tetragonal ordered TlAgSe0.5S0.5 in P4mm, (1+1) SL; MS2; volume per atom: 24 Å³/atom
A15 Cr3Rh in Pm-3n; MACE-MPA-0 (machine-learned potential); volume per atom: 13 Å³/atom
orthorhombic NbNiGe in Pnma; PET-OMat-S (machine-learned potential); volume per atom: 14 Å³/atom
tetragonal ordered NiPdGe0.5Si0.5 in P4/mmm, (2+2) SL; PBEsol; volume per atom: 14 Å³/atom
rhombohedral ordered RhAl0.5In0.5 in R-3m, (2+2) SL; r2SCAN; volume per atom: 15 Å³/atom
Sn2MoWO8 in Imm2, 1 + 1 superlattice; r2SCAN; volume per atom: 12 Å³/atom
cubic MnCoPtGa in F-43m; PET-OMat-S (machine-learned potential); volume per atom: 14 Å³/atom
tetragonal BaAu3Ga in I4mm; MACE-MPA-0 (machine-learned potential); volume per atom: 24 Å³/atom